DFT results

Within ωB97M-V//ωB97X-D3(BJ), the gas-phase dissociation BCl(NEtMe) → BCl + NEtMe (remark: not checked against measurements) is found to have a bond dissociation energy at 0 K of 3.52 eV.
Within PBEsol ΔSCF on r2SCAN geometries, an O atom (bonded to 2 Hf at 2.00 Å and 1 Ti at 2.04 Å; 2.9 Å from the defect's centre; 2.0 Å into the amorphous HfO2 from the electrode's outer plane) at O on N's site (in the electrode's outer plane) in a stack of TiN(001)–amorphous HfO₂–TiN(001) junction (remark: atoms' shifts narrowly missed their lab check; one small model of the interface; the stack has a lower, rebuilt form) is found to have a core-level O 1s binding-energy shift (relative to the same atom without the defect) of 0.08 eV, an initial-state part of the O 1s shift (relative to the same atom without the defect) of 0.07 eV and a final-state (screening) part of the O 1s shift (relative to the same atom without the defect) of 0.01 eV.
Within r2SCAN ΔSCF on r2SCAN+rVV10 geometries, a surface Ge atom (bonded to O and 3 Ge; 1.7 Å below the surface's top heavy atom; one of 4 alike) of OH/H-terminated Ge(100)-(2×1) (one of each per dimer, all OH on the same side of the dimer row) (remark: a 3p hole stands in for the 3d one) is found to have a core-level Ge 3d5/2 binding energy (from the vacuum level, calibrated to one measured line) of 34.35 eV, a core-level Ge 3d5/2 binding-energy shift (relative to the substrate's own line) of 0.51 eV, an initial-state part of the Ge 3d5/2 shift (relative to the substrate's own line) of 0.25 eV and a final-state (screening) part of the Ge 3d5/2 shift (relative to the substrate's own line) of 0.26 eV.
Within ωB97M(2)//PBE0-D3(BJ), the gas-phase reaction Hf(iPr)4 → HfH(iPr)3 + propene (remark: not checked against measurements) is found to have a reaction enthalpy at 298 K of 111.5 kJ/mol.
An O atom (bonded to 1 In and 3 Zn; 2.92 Å from the defect) at an O vacancy holding two H (charge 0; as two H on metals; the missing O was bonded to 3 In and 1 Zn; nearest metals In at 2.1 Å, Zn at 2.1 Å, In at 2.2 Å, In at 2.6 Å and Zn at 2.9 Å) in amorphous In-Zn-O with In:Zn = 1:3 was studied in LAK on r2SCAN geometries (remark: such values missed their lab check; a learned potential made the glass), where its quadrupole coupling C_Q of ¹⁷O equals 2.41 MHz.
Within r2SCAN-D4//PBE0-D3(BJ), the gas-phase reaction CH3N(CH3)CH2CHCH2 → CH3N(CH3)CHCHCH2 + H (remark: not checked against measurements) is found to have a reaction enthalpy at 298 K of 294.1 kJ/mol.
tetragonal Ga₅Pd (I4/mcm) (crystal structure from r2SCAN) was studied in PBEsol, where its product ρλ of resistivity and mean free path (constant mean free path, along a) equals 26.0 ×10⁻¹⁶ Ω m², its product ρλ of resistivity and mean free path (constant mean free path, along c) equals 10.4 ×10⁻¹⁶ Ω m² and its product ρλ of resistivity and mean free path (constant mean free path, from the conductivity's mean over directions) equals 17.3 ×10⁻¹⁶ Ω m².
Within harmonic transition-state theory on optB88-vdW//rev-vdW-DF2, the decomposition of CH₂N* into CH₂* and N* over Hf/N-terminated HfN(100) (remark: the same calculation in rev-vdW-DF2 missed its lab check on barriers; the program warned about an electronic state) is found to have a log10 of the forward rate constant in s⁻¹ (200 °C) of -5.2, a log10 of the forward rate constant in s⁻¹ (300 °C) of -2.3, a log10 of the forward rate constant in s⁻¹ (400 °C) of -0.3 and a log10 of the backward rate constant in s⁻¹ (300 °C, per site at unit coverages) of 7.4.
nitrogen substituting for oxygen in amorphous indium gallium zinc oxide (In:Ga:Zn = 5:1:6) (O site coordinated by two Zn (1.99, 2.12 Å) and two In (2.05, 2.31 Å) in the pristine host) was studied in DD-PBE0 (remark: a learned potential made the glass; not checked against measurements, and a related check on crystals missed; a single hole may be bound too weakly; one site in one model), where its transition level below conduction band (+1/0) equals 1.55 eV, its transition level below conduction band (0/-1) equals 0.27 eV, its transition level above valence band (+1/0) equals 1.41 eV and its transition level above valence band (0/-1) equals 2.70 eV.
Si substituting for Ta in amorphous Ru₃₇Ta₃₇N₂₆ (mean value over the sites sampled) was studied in RPBE on r2SCAN geometries (remark: not checked against measurements; a learned potential made the glass; only 2 sites gave a value), where its substitution energy (against bulk Si and bulk Ta) equals 1.46 eV.
Cu_Zr in monoclinic O₂Zr (charge +1, spin 1, about C1 symmetry, nucleus: O with 1 Cu at 1.84 Å and 2 Zr at 2.36 to 2.44 Å, with the most spin) was studied in HSE06 (remark: a lower, rearranged state exists), where its principal ¹⁷O hyperfine value (smallest in size) equals 31.8 MHz, its principal ¹⁷O hyperfine value (middle in size) equals 33.6 MHz, its principal ¹⁷O hyperfine value (largest in size) equals -159 MHz and its core-polarization part of the isotropic ¹⁷O hyperfine coupling equals 59.4 MHz.
Within r2SCAN, Cu substituting for Si at the coincidence interface of Si-terminated CoSi2(111) with Ta-terminated WC-type TaN(0001) (one solute atom per 0.86 nm², matched at 7:12 surface cells, rotated by 10.9°, TaN strained by -2.2% and -2.2%) (remark: this method missed its lab check; an idealized interface, with no sites tried inside the TaN; the conductor would break within itself first) is found to have a Rice-Wang change in the work of separation per solute atom (negative if embrittling) (solute on the CoSi2 fracture surface) of 0.45 eV and a change in the work of separation per area (solute on the CoSi2 fracture surface) of 0.08 J/m².
the gas-phase ligand exchange CoCp2 + AlH3 → CoHCp + AlH2Cp was studied in ωB97M-V//ωB97X-D3(BJ) (remark: not checked against measurements), where its reaction enthalpy at 298 K equals 71.0 kJ/mol, its Gibbs energy of reaction at 100 °C and 1 bar equals 48.3 kJ/mol, its Gibbs energy of reaction at 200 °C and 1 bar equals 41.7 kJ/mol, its Gibbs energy of reaction at 300 °C and 1 bar equals 35.0 kJ/mol and its Gibbs energy of reaction at 400 °C and 1 bar equals 28.3 kJ/mol.
The reaction H* + H* → H2(g) (recombinative desorption) with one atom from each of two neighbouring top atoms that aren't dimerised (SiH-H and SiH-H) on H-terminated Si(001)-(2×1) under −1.5% in-plane strain (A = 2.29 nm² per surface cell) was studied in ωB97M-V//r2SCAN+rVV10 (remark: not checked against measurements), where its reaction energy (to the separated products) equals 0.30 eV, its reaction energy (to the adsorbed products, before desorption) equals 0.24 eV and its desorption energy of the gaseous product equals 0.05 eV.
Within B2GP-PLYP-D3(BJ)//ωB97X-D3(BJ), the gas-phase dissociative electron attachment e⁻ + CH2NMe2 → CH3N(CH)CH3 + H⁻ (parent molecule: dimethylaminomethyl radical) (remark: not checked against measurements) is found to have a thermochemical threshold energy at 0 K of 2.50 eV.
an isolated pair of neutral Ar and Zn atoms (lowest electronic state found, relative to the separate atoms) was studied in scalar-relativistic PBE0 (remark: not checked against measurements), where its interaction energy (0.5 Å apart) equals 1045.5 eV, its interaction energy (0.6 Å apart) equals 565.6 eV, its interaction energy (0.7 Å apart) equals 317.8 eV, its interaction energy (0.8 Å apart) equals 191.4 eV, its interaction energy (0.9 Å apart) equals 122.3 eV and its interaction energy (1 Å apart) equals 80.97 eV.